First-principles data

We ran GGA-PBEsol on Ga2In2N3As [Pmm2] (+3.6% equibiaxial strain in (010)) and found that its mean atomic volume is 16.4 Å³/atom.
We ran PET-OMAD-S (machine-learned potential) on ordered Mg0.25Hg0.75S0.5Te0.5 [R3m] and found that its mean atomic volume is 29.4 Å³/atom.